DFT results

Calculations on Ba<sub>2</sub>Ag<sub>2</sub>F<sub>7</sub> (C2/m, #12) with DFT (r2SCAN) yield an average atomic basin volume of silver from Bader analysis of 17.7 Å³, an average atomic basin volume of barium from Bader analysis of 24.5 Å³ and an average atomic basin volume of fluorine from Bader analysis of 14.8 Å³.

With DFT (r2SCAN), we obtain for TaW (P-1, #2) an average atomic basin volume of tantalum from Bader analysis of 15.7 Å³ and an average atomic basin volume of tungsten from Bader analysis of 18.0 Å³.

With DFT (r2SCAN), we obtain for Am<sub>4</sub>Cm<sub>6</sub>O<sub>19</sub> (Cm, #8) an average atomic basin volume of americium from Bader analysis of 15.0 Å³, a Bader basin volume averaged over Cm sites of 16.1 Å³ and an average atomic basin volume of oxygen from Bader analysis of 12.8 Å³.

With r2SCAN+U, we obtain for BaCoV2O8 (P-3) an average atomic basin volume of barium from Bader analysis of 23.6 Å³, an average atomic basin volume of cobalt from Bader analysis of 6.5 Å³, an average atomic basin volume of vanadium from Bader analysis of 7.6 Å³ and an average atomic basin volume of oxygen from Bader analysis of 14.7 Å³.

With r2SCAN+rVV10, we obtain for Y6MnAs2 (P-62m) an average atomic basin volume of yttrium from Bader analysis of 20.1 Å³, an average atomic basin volume of manganese from Bader analysis of 37.6 Å³ and an average atomic basin volume of arsenic from Bader analysis of 35.6 Å³.

With r2SCAN+rVV10, we obtain for Rb<sub>4</sub>Na<sub>2</sub>BiSb (P-6m2, #187) an average atomic basin volume of rubidium from Bader analysis of 34.2 Å³, an average atomic basin volume of sodium from Bader analysis of 14.8 Å³, an average atomic basin volume of bismuth from Bader analysis of 82.3 Å³ and an average atomic basin volume of antimony from Bader analysis of 79.8 Å³.

With r2SCAN+rVV10, we obtain for C18H18AuN6NaO2S6 (P-1) an average atomic basin volume of sulfur from Bader analysis of 26.0 Å³.

Calculations on AlTa<sub>4</sub>Te<sub>8</sub> (F-43m, #216) with r2SCAN+rVV10 yield an average atomic basin volume of aluminum from Bader analysis of 8.9 Å³, an average atomic basin volume of tantalum from Bader analysis of 16.3 Å³ and an average atomic basin volume of tellurium from Bader analysis of 34.0 Å³.

Calculations on CsCu<sub>2</sub>TaS<sub>4</sub> (Ama2, #40) with r2SCAN+rVV10 yield an average atomic basin volume of cesium from Bader analysis of 37.1 Å³, an average atomic basin volume of copper from Bader analysis of 13.7 Å³, an average atomic basin volume of tantalum from Bader analysis of 13.7 Å³ and an average atomic basin volume of sulfur from Bader analysis of 29.8 Å³.

With r2SCAN+U, we obtain for BiMnTeO<sub>6</sub> (P2<sub>1</sub>/c, #14) an average atomic basin volume of bismuth from Bader analysis of 18.1 Å³, an average atomic basin volume of manganese from Bader analysis of 8.0 Å³, an average atomic basin volume of tellurium from Bader analysis of 8.5 Å³ and an average atomic basin volume of oxygen from Bader analysis of 13.8 Å³.

Calculations on ScZr2Zn5 (I4/mmm) with DFT (r2SCAN) yield an average atomic basin volume of scandium from Bader analysis of 11.4 Å³, an average atomic basin volume of zirconium from Bader analysis of 16.7 Å³ and an average atomic basin volume of zinc from Bader analysis of 18.3 Å³.

With DFT (r2SCAN), we obtain for Li<sub>3</sub>CuZr<sub>2</sub>S<sub>6</sub> (C2/m, #12) an average atomic basin volume of lithium from Bader analysis of 3.7 Å³, an average atomic basin volume of copper from Bader analysis of 12.4 Å³, an average atomic basin volume of zirconium from Bader analysis of 12.2 Å³ and an average atomic basin volume of sulfur from Bader analysis of 27.4 Å³.

With DFT (r2SCAN), we obtain for SrAg<sub>3</sub>Ga (I4mm, #107) an average atomic basin volume of strontium from Bader analysis of 20.2 Å³, an average atomic basin volume of silver from Bader analysis of 24.2 Å³ and an average atomic basin volume of gallium from Bader analysis of 20.2 Å³.

Calculations on K<sub>8</sub>As<sub>2</sub>Se (Immm, #71) with r2SCAN+rVV10 yield an average atomic basin volume of potassium from Bader analysis of 24.2 Å³, an average atomic basin volume of arsenic from Bader analysis of 59.1 Å³ and an average atomic basin volume of selenium from Bader analysis of 55.8 Å³.

Calculations on ScHf3 (Imm2) with DFT (r2SCAN) yield an average atomic basin volume of scandium from Bader analysis of 13.1 Å³ and an average atomic basin volume of hafnium from Bader analysis of 25.9 Å³.

With DFT (r2SCAN), we obtain for LuOsO<sub>4</sub> (P-1, #2) an average atomic basin volume of lutetium from Bader analysis of 11.8 Å³, an average atomic basin volume of osmium from Bader analysis of 10.8 Å³ and an average atomic basin volume of oxygen from Bader analysis of 12.1 Å³.